Simulation summary

amorphous InGaZnO4, O atom (bonded to 2 In and 1 Ga; 2.87 Å from the defect) at an O vacancy holding one H (charge +1; as H on metal; the missing O was bonded to 2 In and 1 Ga; nearest metals Ga at 1.9 Å, In at 2.1 Å, In at 2.7 Å, In at 3.5 Å and In at 3.6 Å); HSE06 on r2SCAN geometries (remark: such values missed their lab check; a learned potential made the glass); electric quadrupole coupling constant C_Q of the O-17 nucleus: 5.71 MHz